Q: What does r2SCAN+rVV10 give for an N atom (bonded to 2 H and N) of intact adsorbed N2H4 on α-cristobalite SiO2(101) at a surface fluorine coverage of 4.9 nm⁻² (surface coverage 0.61 nm⁻²)?
A: The length of the shortest nitrogen–hydrogen bond is 1.01 Å, the longest N–H bond length is 1.02 Å, the d_N-N is 1.44 Å and the vertical distance above the highest heavy atom of the adsorbate-free surface is 0.4 Å.